| formula | functional | remark | log10 of the pseudo-first-order rate constant in s⁻¹ at 100 Pa of co-reactant and 200 °C | log10 of the pseudo-first-order rate constant in s⁻¹ at 100 Pa of co-reactant and 300 °C | log10 of the pseudo-first-order rate constant in s⁻¹ at 100 Pa of co-reactant and 400 °C |
|---|---|---|---|---|---|
| gas-phase reaction SiH2Cl2 + NH3 → SiH2Cl(NH2) + HCl | transition-state theory on PBE0-D3(BJ) | not checked against measurements; the saddle lies below the separated products; the barrier from the reactants' complex may be much higher | -1.0 | -0.4 | 0.1 |